Relaxed structures from a DFT study of an ordered monolayer of the thiol C11H25NS (R-SH → RS* + ½ H2, R = 11-aminoundecyl) on bare RuAl(110)

They can include metastable forms, forms that only their symmetry keeps from distorting, and reference structures, such as a clean host or a free molecule. Many lattices were held, and may come from another functional. Learned potentials proposed many of the starting structures, and made any amorphous part.

A slab (12 Al, 22 C, 48 H, 2 N, 12 Ru and 2 S atoms), relaxed in rev-vdW-DF2 with the first 12 atoms held:
98
Lattice="-5.9535 4.2098 0 -2.9768 -4.2098 0 0 0 42" pbc="T T F"
Ru -2.977 -2.105 1
Al -7.442 0 1
Al -4.465 0 1
Al -1.488 0 1
Ru -5.954 2.105 1
Ru -2.977 2.105 1
Al -4.465 -2.105 3.105
Al -1.488 -2.105 3.105
Ru -5.954 0 3.105
Ru -2.977 0 3.105
Ru 0 0 3.105
Al -4.465 2.105 3.105
Ru -2.977 -2.1 5.211
Al -7.447 -0.005 5.174
Al -4.452 0.011 5.243
Al -1.495 -0.008 5.248
Ru -5.955 2.099 5.206
Ru -2.973 2.102 5.218
Al -4.454 -2.081 7.238
Al -7.466 2.051 7.294
Al -4.449 2.188 7.286
Ru -5.92 0.044 7.378
Ru -0.038 -0.006 7.384
Ru -2.956 0.052 7.703
S -4.71 0.039 9.311
S -1.224 -0.191 9.368
H -3.326 -2.21 9.996
H -4.043 2.243 10.154
C -4.703 1.438 10.526
C -3.817 -3.019 10.555
H -5.733 1.831 10.578
H -4.772 -2.637 10.951
H -7.926 0.294 11.227
C -2.914 -3.536 11.67
H -3.295 0.282 11.672
C -4.221 0.859 11.85
H -2.054 -1.627 12.213
H -0.418 -0.188 12.172
H -4.96 0.122 12.219
H -6.31 -1.49 12.496
C -2.599 -2.452 12.71
C -3.955 1.909 12.925
H -3.544 -2.012 13.084
H -4.902 2.387 13.237
H -6.78 0.814 13.524
H -2.305 0.829 13.796
C -7.735 1.235 13.894
C -3.24 1.315 14.135
H -8.274 0.387 14.36
H -0.928 -1.083 14.519
H -3.855 0.504 14.57
H -5.309 -1.04 14.759
C -1.49 -1.925 14.968
C -5.888 -1.868 15.213
H -2.442 -1.49 15.329
H -6.822 -1.408 15.588
H -5.711 1.28 15.791
H -4.165 -2.91 15.999
C -6.656 1.725 16.155
C -5.099 -2.453 16.38
H -7.224 0.887 16.605
H -2.697 0.926 16.834
H -5.775 3.595 16.795
H -4.19 -0.594 16.996
C -6.345 2.756 17.24
C -4.763 -1.423 17.455
H -1.334 -1.008 17.612
H -5.697 -0.967 17.835
H -4.619 1.722 18.042
H -3.036 -2.463 18.242
C -5.556 2.178 18.417
C -3.967 -2.001 18.623
H -6.131 1.348 18.87
H -7.628 -0.171 19.028
H -4.542 -2.826 19.085
H -3.037 -0.149 19.218
C -5.22 3.21 19.493
C -3.622 -0.963 19.689
H -6.154 3.668 19.87
H -4.55 -0.486 20.056
H -3.505 2.147 20.278
H -1.932 -2.054 20.482
C -4.412 2.65 20.666
C -2.831 -1.533 20.866
H -6.442 0.32 21.099
H -4.989 1.867 21.195
H -1.819 0.309 21.321
H -3.425 -2.306 21.39
C -6.966 -0.475 21.663
C -2.392 -0.463 21.87
H -7.859 0.001 22.103
H -3.279 0.049 22.283
H -5.35 -1.508 22.429
H -6.805 2.636 22.679
N -6.099 -0.897 22.766
N -1.578 -0.926 22.997
H -6.626 -1.438 23.457
H -2.151 -1.444 23.667

A slab (12 Al, 22 C, 48 H, 2 N, 12 Ru and 2 S atoms), relaxed in rev-vdW-DF2 with the first 12 atoms held:
98
Lattice="-5.9535 4.2098 0 -2.9768 -4.2098 0 0 0 42" pbc="T T F"
Ru -2.977 -2.105 1
Al -7.442 0 1
Al -4.465 0 1
Al -1.488 0 1
Ru -5.954 2.105 1
Ru -2.977 2.105 1
Al -4.465 -2.105 3.105
Al -1.488 -2.105 3.105
Ru -5.954 0 3.105
Ru -2.977 0 3.105
Ru 0 0 3.105
Al -4.465 2.105 3.105
Ru -5.949 -2.103 5.221
Ru -2.984 -2.11 5.216
Al -7.443 0 5.188
Al -4.441 0.006 5.24
Al -1.511 -0.01 5.244
Ru -5.952 2.103 5.193
Al -4.468 -2.108 7.277
Al -7.467 1.985 7.264
Al -4.437 2.238 7.275
Ru -5.866 0.03 7.353
Ru -0.078 -0.021 7.361
Ru -2.967 -0.018 7.731
S -1.227 -0.543 9.292
S -4.698 0.605 9.255
H -3.718 -2.593 10.323
H -5.973 -1.054 10.493
C -0.852 0.59 10.709
C -5.237 -0.291 10.797
H -2.836 -3.967 11.047
H -4.352 -0.777 11.233
H -6.672 1.265 11.231
H -2.815 0.985 11.501
C -5.82 0.765 11.731
C -1.896 0.454 11.808
H -2.167 -0.616 11.909
H -5.06 1.556 11.886
H -7.084 -0.501 12.966
H -4.065 -2.194 13.086
C -6.244 0.212 13.092
C -1.434 0.967 13.173
H -5.41 -0.369 13.53
H -0.557 0.38 13.508
H -7.495 1.891 13.66
H -3.422 1.452 13.871
C -6.644 1.315 14.073
C -2.54 0.884 14.226
H -5.806 2.035 14.164
H -2.873 -0.169 14.321
H -7.858 0.086 15.38
H -4.731 -1.76 15.493
C -7.003 0.788 15.461
C -2.122 1.409 15.598
H -6.156 0.192 15.853
H -1.264 0.819 15.974
H -2.241 -1.723 16.077
H -4.111 1.962 16.247
C -7.346 1.89 16.462
H -6.49 2.59 16.54
C -3.25 1.38 16.63
H -3.612 0.339 16.747
H -2.591 -3.551 17.78
H -5.435 -1.244 17.868
C -7.688 1.359 17.854
C -2.833 1.929 17.993
H -6.837 0.762 18.236
H -1.978 1.341 18.38
H -2.915 -1.146 18.473
H -4.817 2.506 18.633
C -2.067 -1.747 18.856
H -1.207 -1.05 18.926
C -3.96 1.924 19.024
H -4.33 0.887 19.156
H -3.287 -2.933 20.196
H -6.156 -0.682 20.245
C -2.404 -2.266 20.253
C -3.544 2.49 20.383
H -7.523 1.313 20.616
H -5.663 -2.297 20.776
H -3.491 -0.507 20.901
H -5.553 3.034 20.997
C -2.663 -1.148 21.261
H -1.768 -0.5 21.331
C -4.683 2.487 21.402
H -5.022 1.444 21.569
H -3.945 -2.227 22.64
H -6.975 -0.051 22.574
C -2.997 -1.658 22.666
C -7.278 -1.101 22.742
H -2.222 -2.376 22.984
H -6.386 -1.622 23.154
H -3.749 0.102 23.43
N -3.092 -0.633 23.708
N -5.453 3.12 23.658
H -2.175 -0.188 23.827
H -5.687 2.164 23.944
H -5.224 3.624 24.519

A slab (12 Al, 22 C, 48 H, 2 N, 12 Ru and 2 S atoms), relaxed in rev-vdW-DF2 with the first 12 atoms held:
98
Lattice="-5.9535 4.2098 0 -2.9768 -4.2098 0 0 0 42" pbc="T T F"
Ru -2.977 -2.105 1
Al -7.442 0 1
Al -4.465 0 1
Al -1.488 0 1
Ru -5.954 2.105 1
Ru -2.977 2.105 1
Al -4.465 -2.105 3.105
Al -1.488 -2.105 3.105
Ru -5.954 0 3.105
Ru -2.977 0 3.105
Ru 0 0 3.105
Al -4.465 2.105 3.105
Ru -2.972 -2.106 5.217
Al -7.456 -0.008 5.242
Al -4.465 -0.006 5.178
Al -1.474 0.013 5.249
Ru -5.955 2.107 5.208
Ru -2.979 2.098 5.206
Al -1.472 -2.08 7.241
Al -4.452 -2.024 7.289
Al -4.493 2.034 7.29
Ru -6.008 -0.015 7.362
Ru -2.938 0.028 7.387
Ru -2.966 -4.14 7.71
S -7.174 -0.239 9.344
S -1.727 0.012 9.345
H -5.647 -2.093 10.097
H -6.43 1.993 10.081
H -3.892 -2.168 10.42
C -4.836 -2.734 10.48
C -6.546 1.014 10.569
H -5.534 0.624 10.786
H -2.322 -2.487 11.642
C -7.388 1.097 11.833
H -3.084 0.363 11.86
C -2.163 0.978 11.886
H -7.762 0.089 12.102
H -1.351 0.308 12.226
H -6.187 -1.476 12.606
H -6.182 2.657 12.741
C -5.317 -2.095 12.897
H -4.433 -1.428 12.859
C -6.611 1.675 13.02
H -5.749 1.018 13.249
H -2.356 -1.674 14.05
C -2.521 1.594 14.322
C -7.484 1.829 14.264
H -3.42 0.948 14.364
H -7.97 0.856 14.486
H -1.663 0.94 14.575
H -6.504 -0.895 15.177
H -4.736 -0.848 15.311
H -6.262 3.284 15.307
C -5.614 -1.522 15.383
C -6.721 2.294 15.503
H -5.88 1.601 15.696
H -2.479 -1.122 16.574
C -5.699 -2.091 16.798
C -1.646 -1.831 16.752
H -2.119 -2.818 16.927
H -3.612 1.463 16.873
H -4.823 -2.747 16.974
H -6.647 -0.394 17.764
H -4.874 -0.377 17.834
H -0.432 -0.408 17.837
C -5.759 -1.041 17.908
C -6.827 2.798 18.001
H -5.971 2.111 18.147
H -2.571 -0.69 19.142
C -5.801 -1.678 19.296
C -1.718 -1.384 19.275
H -4.928 -2.35 19.407
H -2.16 -2.386 19.445
H -3.719 1.88 19.365
H -0.435 0.015 20.302
H -4.901 -0.062 20.424
H -6.674 -0.004 20.372
C -0.905 -0.97 20.501
C -5.812 -0.692 20.466
H -6.019 2.529 20.636
H -2.527 -0.147 21.685
C -5.871 -1.424 21.805
C -1.704 -0.876 21.801
H -5.047 -2.159 21.857
H -3.833 2.199 21.855
H -2.179 -1.851 22.029
H -3.228 -3.758 22.689
C -5.784 -0.532 23.039
C -0.812 -0.457 22.98
H -6.527 0.292 22.96
H -4.785 -0.063 23.082
H -6.002 2.963 23.127
H -2.008 0.685 24.227
N -5.953 -1.347 24.255
N -1.453 -0.18 24.259
H -3.968 2.645 24.395
H -2.062 -0.949 24.55
H -5.657 -0.828 25.085

A slab (8 Al, 11 C, 24 H, 1 N, 8 Ru and 1 S atoms), relaxed in rev-vdW-DF2 with the first 8 atoms held:
53
Lattice="-2.9768 4.2098 0 -2.9768 -4.2098 0 0 0 42" pbc="T T F"
Ru -2.977 -2.105 1
Al -4.465 0 1
Al -1.488 0 1
Ru -2.977 2.105 1
Al -1.488 -2.105 3.105
Ru -2.977 0 3.105
Ru 0 0 3.105
Al -1.488 2.105 3.105
Ru -2.972 -2.101 5.206
Al -1.49 0.006 5.169
Ru -2.98 2.111 5.206
Al -4.463 0.003 5.271
Al -1.487 -2.098 7.289
Al -1.489 2.084 7.262
Ru -2.937 -0.022 7.44
Ru -0.035 -0.02 7.433
S -4.467 0.068 9.202
H -1.368 1.904 9.844
H -3.7 2.611 10.348
C -4.541 -1.359 10.387
H -3.705 -1.185 11.089
C -2.91 2.818 11.094
H -3.139 3.814 11.518
H -2.661 0.781 11.785
H -2.092 -2.838 12.072
C -2.952 1.766 12.203
C -4.334 1.661 12.847
H -2.198 2.006 12.977
H -1.673 -1.548 13.205
H -4.045 -0.322 13.667
H -0.542 0.202 13.85
C -4.39 0.674 14.011
C -2.807 -3.666 14.625
H -3.672 0.987 14.793
H -3.164 -2.665 14.94
H -2.487 2.806 15.511
H -1.975 -0.92 15.641
C -2.858 3.803 15.82
C -1.28 -0.55 16.419
H -5.134 -0.054 16.6
H -1.66 0.451 16.705
H -3.921 1.734 17.339
H -3.426 -1.991 17.421
C -1.333 -1.479 17.632
C -2.737 -1.638 18.213
H -3.628 3.106 18.418
H -3.125 -0.654 18.541
H -5.33 0.63 19.072
H -1.818 1.145 19.2
C -2.791 -2.614 19.392
N -1.145 1.332 19.948
H -2.151 -2.242 20.21
H -4.469 -2.064 20.461

A slab (8 Al, 11 C, 24 H, 1 N, 8 Ru and 1 S atoms), relaxed in rev-vdW-DF2 with the first 8 atoms held:
53
Lattice="5.9535 0 0 0 4.2098 0 0 0 42" pbc="T T F"
Al 1.488 0 1
Al 4.465 0 1
Ru 0 2.105 1
Ru 2.977 2.105 1
Ru 0 0 3.105
Ru 2.977 0 3.105
Al 1.488 2.105 3.105
Al 4.465 2.105 3.105
Al 1.487 0.009 5.242
Al 4.467 0.012 5.18
Ru 2.989 2.116 5.21
Ru 5.942 2.115 5.211
Al 1.488 2.093 7.207
Al 4.468 2.084 7.373
Ru 2.988 4.179 7.422
Ru 5.943 4.18 7.44
S 1.503 0.077 9.177
H 3.43 2.141 10.239
H 0.954 2.242 10.418
C 1.562 3.135 10.635
C 2.994 2.795 11.017
H 3.606 3.717 11.014
H 1.057 3.719 11.426
H 4.973 1.11 12.009
H 2.485 1.191 12.391
C 3.093 2.116 12.384
H 5.141 2.71 12.74
C 4.534 1.784 12.772
H 2.648 2.775 13.158
H 0.578 0.123 13.815
H 4.04 0.227 14.195
C 4.654 1.147 14.156
H 0.753 1.737 14.513
C 0.138 0.818 14.559
H 4.214 1.832 14.909
H 2.117 3.367 15.625
C 0.248 0.2 15.953
H 5.579 3.496 16.002
H 2.304 0.776 16.307
C 1.682 4.072 16.363
H 5.767 0.9 16.694
H 3.66 2.425 17.455
H 1.17 2.55 17.816
C 1.786 3.467 17.763
H 3.849 4.057 18.107
C 3.223 3.148 18.174
H 1.338 4.162 18.499
H 5.098 1.544 19.32
C 3.335 2.574 19.583
H 2.67 1.687 19.664
N 4.738 2.293 19.92
H 2.954 3.316 20.307
H 4.812 1.937 20.877

A slab (8 Al, 11 C, 24 H, 1 N, 8 Ru and 1 S atoms), relaxed in rev-vdW-DF2 with the first 8 atoms held:
53
Lattice="5.9535 0 0 0 4.2098 0 0 0 42" pbc="T T F"
Al 1.488 0 1
Al 4.465 0 1
Ru 0 2.105 1
Ru 2.977 2.105 1
Ru 0 0 3.105
Ru 2.977 0 3.105
Al 1.488 2.105 3.105
Al 4.465 2.105 3.105
Ru 0.012 2.092 5.211
Ru 2.963 2.093 5.211
Al 1.488 4.197 5.179
Al 4.464 4.2 5.243
Al 4.463 2.117 7.206
Ru 0.011 0.029 7.429
Ru 2.961 0.031 7.434
Al 1.488 2.126 7.382
S 4.467 4.184 9.181
H 3.718 1.946 10.394
H 5.492 1.703 10.503
C 4.511 1.205 10.569
H 2.503 3.587 11.438
C 4.319 0.488 11.903
H 4.984 3.815 11.952
H 2.226 0.977 12.131
C 2.875 0.082 12.207
H 4.67 1.172 12.701
H 0.878 2.616 13.268
C 2.739 3.675 13.601
H 3.368 2.766 13.662
H 0.678 0.026 13.949
C 1.307 3.326 14.004
H 3.161 0.169 14.348
H 5.296 1.67 15.127
C 1.212 2.728 15.409
H 1.838 1.816 15.464
C 5.738 2.39 15.845
H 5.11 3.3 15.785
H 1.655 3.439 16.135
H 3.81 0.714 16.97
H 0.342 0.906 17.32
C 5.655 1.806 17.257
H 3.59 2.347 17.609
C 4.232 1.449 17.687
H 0.13 2.531 17.977
H 2.334 3.956 18.789
C 4.148 0.88 19.104
H 4.8 4.201 19.195
H 2.078 1.39 19.421
C 2.728 0.493 19.504
H 4.527 1.631 19.824
N 2.711 4.094 20.843
H 1.757 3.827 21.1
H 3.012 0.578 21.534

A slab (20 Al, 22 C, 48 H, 2 N, 20 Ru and 2 S atoms), relaxed in rev-vdW-DF2 with the first 20 atoms held:
114
Lattice="2.9768 8.4196 0 -5.9535 4.2098 0 0 0 42" pbc="T T F"
Ru -2.977 2.105 1
Ru 0 2.105 1
Al -4.465 4.21 1
Al -1.488 4.21 1
Al 1.488 4.21 1
Ru -2.977 6.315 1
Ru 0 6.315 1
Al -1.488 8.42 1
Al 1.488 8.42 1
Ru -2.977 10.524 1
Ru 0 0 3.105
Al -1.488 2.105 3.105
Ru -2.977 4.21 3.105
Ru 0 4.21 3.105
Al -4.465 6.315 3.105
Al -1.488 6.315 3.105
Al 1.488 6.315 3.105
Ru -2.977 8.42 3.105
Ru 0 8.42 3.105
Al -1.488 10.524 3.105
Ru -0.007 2.105 5.188
Al -4.462 4.209 5.183
Al -1.487 4.218 5.202
Ru -2.969 6.331 5.202
Ru -0.01 6.322 5.217
Al -1.489 8.426 5.173
Ru -2.967 10.528 5.21
Ru 0 10.518 5.213
Al 1.488 4.214 5.258
Al 1.48 8.421 5.262
Al -4.468 6.272 7.218
Al 1.491 6.298 7.226
Al -1.489 2.159 7.273
Ru -3.002 4.202 7.29
Ru 0.027 4.179 7.446
Al -1.484 6.258 7.362
Ru -2.915 8.393 7.448
Ru 2.952 8.407 7.421
Al -1.501 10.537 7.359
Ru -0.05 8.397 7.46
S -4.425 8.168 9.229
S 1.471 8.689 9.208
H -4.403 5.726 9.535
H 1.419 6.396 10.021
C -4.245 6.597 10.21
H -2.102 6.808 10.154
H -2.174 11.68 10.282
C 1.641 7.367 10.495
H -2.597 4.387 10.564
C -2.884 6.511 10.882
H -5.08 6.606 10.93
C -2.914 11.595 11.101
H 0.855 7.574 11.241
H -2.743 9.458 11.227
C -2.572 5.108 11.408
H -0.42 5.302 11.352
H -2.833 7.24 11.709
H -0.471 10.465 11.683
H -2.79 12.494 11.735
C -2.619 10.325 11.901
H -0.923 2.909 11.952
H -3.357 4.788 12.117
C -1.206 5.051 12.092
H -0.972 8.16 12.494
C -1.21 10.303 12.492
C -0.887 3.7 12.73
H 1.259 3.989 12.726
H -3.364 10.201 12.711
H -1.161 5.833 12.874
H 1.261 9.169 13.108
C -0.894 8.995 13.216
H -1.09 11.152 13.195
H -5.114 5.765 13.283
C 0.468 3.686 13.44
H -1.681 3.441 13.455
H 0.735 6.817 13.824
C 0.486 8.962 13.87
H -1.667 8.802 13.985
C -5.124 6.55 14.066
H -2.979 6.851 14.09
H 0.465 4.452 14.238
H -3.007 12.046 14.491
C 0.794 7.636 14.565
H 0.562 9.79 14.602
H -3.474 4.426 14.666
H 0.036 2.048 14.778
C -3.781 6.562 14.797
H -3.505 9.676 15.137
C 2.165 7.602 15.239
H 0.01 7.421 15.315
C -3.429 5.22 15.439
H -1.273 5.469 15.366
H -3.814 7.345 15.576
H -1.323 10.725 15.828
H -1.735 3.073 15.863
C -3.466 10.473 15.902
H 2.226 8.411 15.995
C -2.05 5.188 16.1
H -4.204 4.958 16.184
H -1.834 8.329 16.441
H 1.699 6.005 16.635
C -2.095 10.464 16.578
C -1.709 3.819 16.679
H -2.006 5.947 16.906
H 0.316 9.303 17.083
N -0.348 3.8 17.243
C -1.732 9.125 17.208
H -2.489 3.517 17.407
H -2.047 11.249 17.355
H -0.132 2.868 17.607
N -0.392 9.184 17.813
H -0.3 4.432 18.048
H -2.455 8.884 18.009
H -0.17 8.31 18.293

A slab (20 Al, 22 C, 48 H, 2 N, 20 Ru and 2 S atoms), relaxed in rev-vdW-DF2 with the first 20 atoms held:
114
Lattice="-8.9303 8.4196 0 -2.9768 -4.2098 0 0 0 42" pbc="T T F"
Ru -2.977 -2.105 1
Al -4.465 0 1
Al -1.488 0 1
Ru -8.93 2.105 1
Ru -5.954 2.105 1
Ru -2.977 2.105 1
Al -10.419 4.21 1
Al -7.442 4.21 1
Al -4.465 4.21 1
Ru -8.93 6.315 1
Al -4.465 -2.105 3.105
Al -1.488 -2.105 3.105
Ru -5.954 0 3.105
Ru -2.977 0 3.105
Ru 0 0 3.105
Al -7.442 2.105 3.105
Al -4.465 2.105 3.105
Ru -8.93 4.21 3.105
Ru -5.954 4.21 3.105
Al -7.442 6.315 3.105
Ru -2.977 -2.105 5.209
Al -7.445 0.006 5.191
Al -1.491 0 5.152
Ru -8.929 2.112 5.216
Ru -5.959 2.096 5.21
Ru -2.976 2.112 5.205
Al -7.442 4.202 5.195
Ru -8.926 6.31 5.21
Al -4.46 0.005 5.264
Al -10.416 4.207 5.267
Al -4.455 -2.097 7.282
Al -1.495 -2.105 7.271
Al -4.447 2.163 7.263
Ru -5.954 4.211 7.292
Al -7.464 6.257 7.292
Ru -5.926 0.034 7.449
Ru -2.912 0.032 7.427
Ru -0.061 -0.02 7.415
Al -7.441 2.101 7.368
Ru -8.947 4.16 7.469
S -4.394 -0.067 9.233
S -10.495 4.334 9.214
H -4.016 2.276 9.803
H -6.53 1.712 9.975
H -1.054 -1.111 10.094
H -7.727 6.235 10.059
C -4.44 1.42 10.363
C -7.882 7.241 10.497
C -5.85 1.71 10.85
C -9.315 7.461 10.962
H -0.511 0.104 11.246
H -3.747 1.172 11.188
H -5.879 2.74 11.247
H -10.116 3.19 11.3
H -5.469 4.946 11.275
H -2.914 -1.854 11.478
H -6.227 -0.307 11.559
C -6.379 0.736 11.899
H -9.604 5.509 11.864
C -9.78 6.573 12.114
C -7.862 0.967 12.189
C -2.337 -1.621 12.395
H -8.033 2.043 12.387
H -2.507 -0.543 12.589
H -7.446 4.218 12.646
H -5.792 0.842 12.833
H -1.954 1.715 12.872
H -9.187 6.781 13.026
H -5.168 3.291 13.223
H -2.687 -3.508 13.398
C -5.414 4.361 13.367
C -2.881 -2.431 13.569
C -6.918 4.517 13.574
H -7.16 5.586 13.721
C -4.379 -2.219 13.794
H -4.579 -1.141 13.948
H -9.477 3.527 14.004
H -7.86 0.457 14.29
H -3.991 1.074 14.272
H -2.331 -2.17 14.494
H -7.197 2.64 14.612
C -7.458 3.706 14.75
H -1.734 0.121 14.832
C -8.967 3.848 14.934
C -1.952 1.196 14.977
H -9.229 4.913 15.068
C -3.453 1.381 15.191
H -3.679 2.456 15.324
H -8.548 7.031 15.323
H -6.022 0.439 15.641
H -6.947 4.023 15.681
H -4.385 -2.715 15.895
H -9.251 1.984 16
C -9.522 3.051 16.114
H -3.754 -0.481 16.246
C -8.06 7.399 16.245
H -11.29 4.263 16.328
C -3.998 0.591 16.381
C -5.505 0.749 16.571
H -5.755 1.815 16.727
H -9.033 3.393 17.048
H -5.009 3.96 17.044
H -3.479 0.912 17.306
H -1.521 -0.788 17.373
H -8.316 5.591 17.402
C -8.641 6.647 17.436
N -10.112 6.665 17.392
H -5.772 -1.125 17.618
C -6.06 -0.065 17.742
N -4.539 4.201 17.923
H -7.805 0.947 18.149
H -1.575 -2.183 18.234
H -8.221 7.076 18.372
H -5.591 0.275 18.682

A slab (20 Al, 22 C, 48 H, 2 N, 20 Ru and 2 S atoms), relaxed in rev-vdW-DF2 with the first 20 atoms held:
114
Lattice="-8.9303 8.4196 0 -2.9768 -4.2098 0 0 0 42" pbc="T T F"
Ru -2.977 -2.105 1
Al -4.465 0 1
Al -1.488 0 1
Ru -8.93 2.105 1
Ru -5.954 2.105 1
Ru -2.977 2.105 1
Al -10.419 4.21 1
Al -7.442 4.21 1
Al -4.465 4.21 1
Ru -8.93 6.315 1
Al -4.465 -2.105 3.105
Al -1.488 -2.105 3.105
Ru -5.954 0 3.105
Ru -2.977 0 3.105
Ru 0 0 3.105
Al -7.442 2.105 3.105
Al -4.465 2.105 3.105
Ru -8.93 4.21 3.105
Ru -5.954 4.21 3.105
Al -7.442 6.315 3.105
Ru -2.977 -2.105 5.209
Al -7.444 0.007 5.191
Al -1.49 0 5.152
Ru -8.929 2.111 5.216
Ru -5.958 2.096 5.21
Ru -2.975 2.111 5.206
Al -7.443 4.202 5.196
Ru -8.926 6.31 5.21
Al -4.459 0.005 5.266
Al -10.417 4.206 5.268
Al -4.453 -2.097 7.281
Al -1.496 -2.108 7.273
Al -4.445 2.163 7.265
Ru -5.949 4.212 7.291
Al -7.465 6.254 7.29
Ru -2.91 0.031 7.429
Ru -0.062 -0.022 7.417
Al -7.439 2.105 7.366
Ru -5.926 0.036 7.453
Ru -8.95 4.159 7.472
S -4.393 -0.079 9.235
S -10.499 4.326 9.22
H -4.007 2.26 9.815
H -6.517 1.692 10.035
H -1.057 -1.113 10.142
H -7.736 6.226 10.054
C -4.419 1.399 10.376
C -7.876 7.229 10.501
C -5.819 1.683 10.895
C -9.3 7.453 10.997
H -3.708 1.145 11.184
H -0.486 0.094 11.29
H -5.838 2.71 11.303
H -10.096 3.167 11.293
H -5.427 4.916 11.364
H -2.887 -1.861 11.566
H -6.181 -0.339 11.601
C -6.327 0.702 11.95
H -9.572 5.495 11.895
C -9.74 6.558 12.155
C -7.803 0.933 12.268
C -2.291 -1.637 12.473
H -7.97 2.009 12.472
H -2.454 -0.56 12.68
H -7.38 4.183 12.743
H -5.721 0.802 12.873
H -1.897 1.697 12.982
H -9.125 6.76 13.054
H -5.099 3.255 13.303
H -2.625 -3.531 13.47
C -5.344 4.326 13.45
C -2.816 -2.455 13.651
C -6.847 4.483 13.667
H -7.086 5.554 13.812
C -4.31 -2.242 13.898
H -4.506 -1.164 14.059
H -9.402 3.491 14.097
H -7.782 0.421 14.369
H -3.915 1.05 14.388
H -2.252 -2.2 14.57
H -7.123 2.611 14.716
C -7.386 3.678 14.847
H -1.658 0.097 14.938
C -8.895 3.818 15.027
C -1.875 1.172 15.085
H -9.16 4.884 15.154
C -3.374 1.359 15.304
H -3.598 2.435 15.433
H -8.473 6.99 15.409
H -5.942 0.42 15.743
H -6.877 4.002 15.778
H -4.303 -2.74 16.001
H -9.174 1.96 16.102
C -9.452 3.026 16.209
C -7.992 7.366 16.332
H -3.682 -0.496 16.372
H -11.23 4.228 16.41
C -3.924 0.577 16.497
C -5.433 0.741 16.674
H -5.681 1.809 16.812
H -8.97 3.377 17.143
H -4.947 3.964 17.137
H -3.41 0.906 17.423
H -1.454 -0.829 17.471
H -8.24 5.557 17.491
N -10.04 6.626 17.483
C -8.569 6.612 17.524
H -5.722 -1.117 17.744
C -6.005 -0.054 17.85
N -4.486 4.223 18.014
H -7.748 0.976 18.213
H -10.43 6.188 18.322
H -8.148 7.044 18.459
H -5.544 0.297 18.79

A slab (20 Al, 22 C, 48 H, 2 N, 20 Ru and 2 S atoms), relaxed in rev-vdW-DF2 with the first 20 atoms held:
114
Lattice="2.9768 8.4196 0 -5.9535 4.2098 0 0 0 42" pbc="T T F"
Ru -2.977 2.105 1
Ru 0 2.105 1
Al -4.465 4.21 1
Al -1.488 4.21 1
Al 1.488 4.21 1
Ru -2.977 6.315 1
Ru 0 6.315 1
Al -1.488 8.42 1
Al 1.488 8.42 1
Ru -2.977 10.524 1
Ru 0 0 3.105
Al -1.488 2.105 3.105
Ru -2.977 4.21 3.105
Ru 0 4.21 3.105
Al -4.465 6.315 3.105
Al -1.488 6.315 3.105
Al 1.488 6.315 3.105
Ru -2.977 8.42 3.105
Ru 0 8.42 3.105
Al -1.488 10.524 3.105
Ru -2.975 2.124 5.221
Ru 0.001 2.102 5.215
Ru -2.98 6.286 5.204
Ru 0.003 6.307 5.189
Al -4.46 8.419 5.182
Al -1.486 8.419 5.207
Al 1.477 8.421 5.204
Ru -2.976 10.54 5.193
Al -4.464 4.211 5.258
Al -1.483 4.199 5.251
Al -1.509 6.373 7.225
Al -1.471 2.087 7.312
Al 1.498 6.327 7.302
Al -4.476 6.357 7.298
Ru -3.021 8.422 7.284
Ru 0.026 8.421 7.332
Al -1.488 10.451 7.273
Ru -5.922 4.227 7.405
Ru -0.017 4.264 7.403
Ru -2.973 4.222 7.672
S -4.656 3.791 9.27
S -1.26 4.506 9.331
H -0.055 7.535 9.373
H -2.31 6.631 9.875
H -4.348 6.709 9.989
C -1.428 6.11 10.287
C -0.271 7.088 10.385
H -0.002 2.223 10.647
H 0.539 9.855 10.626
H 0.666 6.598 10.702
C -4.886 6.234 10.832
C -4.62 4.743 10.864
H -1.615 8.674 10.96
H -3.617 4.522 11.263
H -1.682 5.751 11.3
C -0.682 8.211 11.341
H -3.998 8.815 11.287
H -5.359 4.218 11.495
C 0.352 9.31 11.573
H 1.317 8.862 11.879
H -1.874 3.535 12.068
H 0.37 4.499 12.065
C -4.428 6.879 12.146
C 1.427 4.192 12.17
H -3.377 6.593 12.34
H -0.941 7.758 12.319
H -1.097 10.719 12.333
C -0.132 10.28 12.652
H -3.501 10.954 12.656
C -2.125 2.976 12.992
H -5.008 6.458 12.989
H -1.174 2.533 13.34
H 0.874 6.617 13.446
H -1.474 5.653 13.473
C 1.932 6.302 13.53
H -2.875 8.683 13.531
C -3.936 8.991 13.45
H -0.355 9.706 13.575
H -3.621 4.36 13.734
H -0.026 0.421 14.054
C -2.651 3.936 14.06
H 1.507 4.348 14.332
C -1.684 5.072 14.393
H -0.712 4.652 14.713
H -1.062 7.739 14.819
H 1.359 8.686 14.812
C -3.429 11.078 14.82
C 2.419 8.387 14.915
H -2.365 10.78 14.891
H -2.872 3.365 14.985
H -3.182 6.435 15.159
H 0.451 2.496 15.372
C -2.201 6.027 15.468
H 2.016 6.402 15.687
C -1.236 7.176 15.758
H -1.141 2.382 16.146
H -0.252 6.778 16.067
C -0.004 0.549 16.215
C -0.081 2.075 16.246
H -0.706 9.792 16.166
H -4.904 4.44 16.342
H -2.394 5.457 16.401
H -2.759 8.497 16.538
C -1.745 8.144 16.82
N -0.778 9.237 17.025
H 2.404 8.552 17.067
N 0.452 4.169 17.418
H -0.52 4.488 17.369
C 0.498 2.7 17.508
H -4.396 6.615 17.61
H -1.116 9.881 17.746
H -1.851 7.609 17.782
H 0.856 4.598 18.254
H -0.035 2.291 18.393
